Calculated properties

| Compound | Space group | System | Functional | Remark | Result |
|---|---|---|---|---|---|
| half-Heusler LiZnAs | F-43m | - | r2SCAN | - | atomic volume 17.2 Å^3/atom |
| InSnTe2 | R-3m | interstitial H | r2SCAN | sensitive to the k-mesh | H binding energy (one added atom) -0.82 eV |
| Ca$_{3}$Al$_{3}$TaSi$_{2}$O$_{14}$ | P321 | - | r2SCAN | - | STH level depth 2.77 eV; E$_{ST}$ (hole) 1.21 eV |
| Ni31GeO32 | Pm-3m | - | r²SCAN+U | - | total magnetic moment per atom 0.03 Bohr magnetons per atom |
| GdBi$_{3}$O$_{6}$ | C2/c | - | r2SCAN | - | mass density 8.09 g/cc; energy relative to competing phases 25 meV/atom; atomization energy per atom 4.69 eV atom⁻¹ |
| TcSnBi14As8S12 | P3m1 | - | r2SCAN | - | shear modulus 18 GPa; Young's modulus E 44 GPa |
| Ca$_{3}$GeSe$_{2}$S$_{2}$ | Pmn2$_{1}$ | - | r²SCAN+rVV10 | - | total magnetic moment per atom 0.00 Bohr magnetons per atom |
| Cs$_{3}$Sc$_{8}$Th$_{3}$Se$_{16}$ | R$\bar{3}$m | (0001) surface | r2SCAN | - | surface energy σ 0.29 J/m^2 |